First-principles data

- LiAg2NbSe4 in P-42m, tetragonal: HSE06 hybrid DFT theoretical band gap 1.90 eV
- Ba3Sn2Bi2 in C2/m, monoclinic: r2SCAN+rVV10 states at the Fermi level 0.28 per eV per atom